Computed values

* Ta2WSnS8 (space group P1), sulfur-site nitrogen (site 4 of 8), 1 of 16 replaced: rVV10 density of states within about 0.4 eV of the Fermi level 0.332 states/eV per atom
* TlCl (space group Fm-3m), (001) surface, 12.7 Å film: LDA electron affinity 3.00 eV
* AgSnSb (space group F-43m): HSE06 calculated band gap 0.00 eV
* Hf4RhCu (space group P4/mmm): PET-OMAD-S (machine-learned potential) shear modulus (Hill average) 50.58 GPa, Young's modulus (Hill average) 134.0 GPa, elastic constant C11 191.5 GPa, elastic constant C12 92.93 GPa, elastic constant C13 106.8 GPa, elastic constant C33 155.5 GPa
* HfAg3(100) (space group P4/nmm), thickness t = 4.8 Å: PBEsol density of states within about 0.2 eV of the Fermi level 0.560 states/eV per atom
* ScAu5(010) (space group C2/m), thickness t = 8.1 Å: PBEsol density of states within about 0.2 eV of the Fermi level 0.481 states/eV per atom
* AlB2-type ZrB2 (space group P6/mmm), W substituting for Zr, 1 in 8: AM05 (remark: doubtful: it includes the strain energy of another functional's geometry) substitution energy 2.58 eV
* KLuO2 (space group P63/mmc): MACE-MPA-0 (machine-learned potential) (remark: without LO-TO splitting) highest zone-center phonon 518 cm-1
* ordered In0.6Al0.4P0.8As0.2(010) (space group Imm2), thickness t = 8.1 Å: HISS calculated band gap 1.94 eV
* PbGe11O16 (space group C222): r2SCAN mean distance from Ge to its 3 nearest neighbours 1.961 Å
* V3W3Mo (space group P-1), molybdenum-site iron, 1 of 4 replaced: r2SCAN density of states within about 0.4 eV of the Fermi level 0.661 states/eV per atom
* Ba2OsHO6 (space group Cm): WC (remark: not the ground state) largest spin moment on one atom 0.558 μB